Computed values

orthorhombic Si$_{3}$Y$_{5}$ (Fmmm, no. 69), substitutional Al impurity at the Si site (Al$_\text{Si}$) (10-fold site), 1 in 12 | OFR2 | density of states within about 0.4 eV of the Fermi level 1.051 states/eV per atom
Ba2Zn2SiSn (P-6m2) | HISS | density of states within about 0.4 eV of the Fermi level 0.231 states/eV per atom
orthorhombic Ba$_{2}$Ga$_{3}$Pt$_{4}$Sb (C222, no. 21), substitutional Ag impurity at the Pt site (Ag$_\text{Pt}$) (site 1 of 3), 1 in 12 | HSE12s | density of states within about 0.4 eV of the Fermi level 0.326 states/eV per atom
TiVSi4 (C2/m), neutral V vacancy, 36-atom cell | AM05 | density of states within about 0.4 eV of the Fermi level 0.403 states/eV per atom
Mo6C5 (C2/m) | r2SCAN | density of states within about 0.4 eV of the Fermi level 0.577 states/eV per atom
Ca2RhPt3Ga4 (P-4m2), neutral C interstitial, 30-atom cell | HSE06 | density of states within about 0.4 eV of the Fermi level 0.359 states/eV per atom
orthorhombic Ir$_{2}$PdY$_{3}$ (Cmmm, no. 65), substitutional Co impurity at the Ir site (Co$_\text{Ir}$), 25% Co | HISS | density of states within about 0.4 eV of the Fermi level 0.353 states/eV per atom | spin polarisation near the Fermi level 13.71 % | net spin moment of the cell 1.736 μB | largest spin moment on one atom 1.865 μB
Ca2Mg3Ga (R-3m), neutral Mg vacancy, 24-atom cell | HSE06 | density of states within about 0.4 eV of the Fermi level 0.517 states/eV per atom
Fe2NiGa (P4/mmm) | HSE06 | density of states within about 0.4 eV of the Fermi level 0.340 states/eV per atom | spin polarisation near the Fermi level -25.85 % | largest spin moment on one atom 3.171 μB
rhombohedral FeKO$_{3}$ (R-3m, no. 166) | SCAN+rVV10 | density of states within about 0.4 eV of the Fermi level 0.365 states/eV per atom
monoclinic Al$_{3}$S$_{6}$Y$_{2}$ (C2, no. 5) | PBEsol | density of states within about 0.4 eV of the Fermi level 0.334 states/eV per atom
trigonal NaO$_{9}$Sr$_{2}$Ta$_{3}$ (P-3m1, no. 164), neutral O monovacancy (V$_\text{O}$) (5-fold site), 30-atom cell | HSEsol | density of states within about 0.4 eV of the Fermi level 0.236 states/eV per atom
tetragonal Cu$_{2}$Ga$_{2}$NiPdZr$_{2}$ (P-4m2, no. 115), substitutional Al impurity at the Ga site (Al$_\text{Ga}$), 1 in 8 | HSE06 | density of states within about 0.4 eV of the Fermi level 0.291 states/eV per atom
orthorhombic MoNbS$_{2}$Se$_{2}$ (Imm2, no. 44), substitutional I impurity at the S site (I$_\text{S}$) (next to 3 Nb), 25% I | optB88-vdW | density of states within about 0.4 eV of the Fermi level 0.298 states/eV per atom
hexagonal Sb$_{2}$Sc$_{6}$Zn (P-62m, no. 189) | HSE06 | density of states within about 0.4 eV of the Fermi level 0.743 states/eV per atom
tetragonal Al$_{5}$Co$_{2}$IrNi$_{2}$ (P4mm, no. 99) | PBEsol | density of states within about 0.4 eV of the Fermi level 0.435 states/eV per atom | spin polarisation near the Fermi level 8.49 % | largest spin moment on one atom 0.539 μB
TaNbC (P3m1), neutral Ta-on-Nb antisite, 27-atom cell | r2SCAN | density of states within about 0.4 eV of the Fermi level 0.282 states/eV per atom
AlB2-type vanadium diboride (P6/mmm, no. 191), substitutional La impurity at the vanadium site (La$_\text{V}$), 1 in 8 | PBEsol | density of states within about 0.4 eV of the Fermi level 0.453 states/eV per atom
Y2ZrC3 (C2/m) | r2SCAN | density of states within about 0.4 eV of the Fermi level 0.612 states/eV per atom
cubic AlCu$_{2}$Ti (Fm-3m, no. 225), substitutional Ag impurity at the Cu site (Ag$_\text{Cu}$), 1 in 16 | HISS | density of states within about 0.4 eV of the Fermi level 0.300 states/eV per atom
tetragonal FePt$_{3}$ (P4/mmm, no. 123), substitutional Zn impurity at the Pt site (Zn$_\text{Pt}$) (site 2 of 2), 1 in 24 | PBEsol | density of states within about 0.4 eV of the Fermi level 0.894 states/eV per atom | net spin moment of the cell 0.020 μB | largest spin moment on one atom 3.289 μB
trigonal Al$_{2}$Au$_{3}$NiZr$_{2}$ (P3m1, no. 156) | r²SCAN-L | density of states within about 0.4 eV of the Fermi level 0.495 states/eV per atom
tetragonal Al$_{4}$Ga$_{3}$Sr$_{2}$Zn (P-4m2, no. 115) | r²SCAN+SOC | density of states within about 0.4 eV of the Fermi level 0.225 states/eV per atom
hexagonal Bi$_{2}$CuZr$_{6}$ (P-62m, no. 189), substitutional Pb impurity at the Bi site (Pb$_\text{Bi}$), 25% Pb | r2SCAN | density of states within about 0.4 eV of the Fermi level 0.799 states/eV per atom